Computed values

1. orthorhombic Ca<sub>3</sub>MgSe<sub>4</sub> (No. 44): r2SCAN (remark: doubtful: the cell and its end members may not have kept one structure) MgSe–CaSe mixing energy (P63mc endmembers as reference) 42.25 meV/atom